Calculations on a single Ta adatom on Au(111) under 3% of biaxial compression with r2SCAN+rVV10 (remark: the adatom is only metastable, as it can enter the surface; the adatom is metastable, as it's lower once it enters or rearranges the surface; functionals disagree on its spin) yield a d(ad–Au), shortest, most stable site of 2.52 Å, a had at the global-minimum site (zero at the clean surface's outermost atom) of 1.73 Å, a q_Bader at the most stable adsorption site of 1.27 e and an adatom spin moment magnitude (Hirshfeld) at the preferred adsorption site of 1.32 Bohr magnetons.